First-principles data

With r2SCAN+rVV10 and r2SCAN, we obtain for Sr2ZnSbAs (space group Cmc21) a frequency ω of the strongest infrared-active mode of 153 1/cm, a band strength A of the most intense IR absorption of 247 km/mol, a sum of IR intensities of 1146 km/mol and a maximum polar-mode LO frequency ωLO of 199 1/cm. With r²SCAN, we obtain for KLaPdO3 (space group C2/m) (at a temperature of 300 K) a median phonon group velocity (heat-carrying modes, minimum-κ direction) of 1.6 km/s and a median τph (heat carriers, lowest-κ direction) of 12 ps. Calculations on NbO2F (space group Ima2) with r²SCAN yield a n (E ∥ a) of 2.085, a refractive index for light polarized along the b axis of 1.869 and a refractive index nc (E ∥ c) of 2.201. Calculations on LuSn2 (space group Cmcm) with r²SCAN (remark: without LO-TO splitting) yield a maximum zone-center phonon frequency (no LO-TO splitting) of 167 1/cm. Calculations on ScP5 (space group P21/m) with r²SCAN yield a Sc-projected ⟨ωph⟩ of 196 1/cm and a P-projected ⟨ωph⟩ of 305 1/cm. With r2SCAN+rVV10, we obtain for In4Se3S2 (space group C2/m) (at a temperature of 300 K) a median group velocity of heat-carrying phonons along the direction of highest thermal conductivity of 1.5 km/s and a τ_median of heat carriers along the axis of largest κ of 6.9 ps. Calculations on SbP5 (space group Cm) with r2SCAN+rVV10 and r2SCAN yield a highest longitudinal piezoelectric constant e of 0.54 C/m2, a maximum longitudinal piezoelectric strain coefficient of 14.6 pC/N, a largest shear piezoelectric modulus d of 23.7 pC/N, an absolute value of the hydrostatic piezoelectric charge coefficient of 12.4 pC/N, a max. longitudinal piezo voltage constant g of 122 mV m/N and a largest electromechanical coupling k_t² of 5.1 %. Calculations on CaBiCuS3 (space group P21/m) with r2SCAN+SOC (remark: The undoped crystal's own electrons and holes change the coefficient by 10 μV/K or more up to 10¹⁹ per cm³ at 600 K and up to 10²⁰ at 900 K, and the second set's often at heavier doping and lower temperature too. Those values, of which some even have their sign reversed, hang on the gap, and on giving electrons and holes the same relaxation time. r2SCAN usually makes a gap too narrow. HSE06 gives these bands a gap of 1.22 eV) yield an undoped Seebeck coefficient along the third-best conducting direction at room temperature of -845 μV/K, an undoped Seebeck coefficient along the third-best conducting direction at 600 K of -534 μV/K and an undoped Seebeck coefficient along the third-best conducting direction at 900 K of -366 μV/K.